Computed values

Task: estimate the LDA result for ordered GaP0.4As0.6 in R3m, No. 160 (remark: doubtful: it includes the strain energy of another functional's geometry).
Answer: E_form -0.34 eV/atom

Task: estimate the MACE-MPA-0 (machine-learned potential) result for TaSbO in P21/c, No. 14.
Answer: E_form -1.08 eV/atom

Task: estimate the PBEsol result for ordered Ta0.5Nb0.5N in Pc, No. 7.
Answer: E_form -1.34 eV/atom

Task: estimate the rSCAN result for YSc2In2N5 in R3m (remark: doubtful: it includes the strain energy of another functional's geometry).
Answer: E_form -1.23 eV/atom

Q: What does LDA give for NbWS3Te in P3m1, No. 156 (remark: doubtful: it includes the strain energy of another functional's geometry)?
A: The E_form is -0.87 eV/atom.

Q: What does PBE give for Ba2LaNa3O6 in P4/mmm, No. 123 (remark: doubtful: it includes the strain energy of another functional's geometry)?
A: The E_form is -1.90 eV/atom.

Q: What does PBEsol give for BaHfO2S in P4/mmm?
A: The E_form is -2.75 eV/atom.

Q: What does MACE-MPA-0 (machine-learned potential) give for NiPb3P4 in I-42m, No. 121?
A: The E_form is 0.12 eV/atom.

Q: What does SevenNet-0 (machine-learned potential) give for MgPb4S3Se2 in Cm, No. 8?
A: The E_form is -0.69 eV/atom.

Q: What does r²SCAN give for Fe3CoPt4 in C2/m, No. 12 (remark: doubtful: it includes the strain energy of another functional's geometry)?
A: The E_form is -0.32 eV/atom.

Q: What does PET-MAD-S 1.6 (machine-learned potential) give for ZrTa2C3 in C2/m, No. 12 (ordered, space group C2/m, 44% unlike pairs)?
A: The E_form is -0.86 eV/atom.

Q: What does SevenNet-l3i5 (machine-learned potential) give for HfMo3N4 in P4/mmm, No. 123?
A: The E_form is -0.51 eV/atom.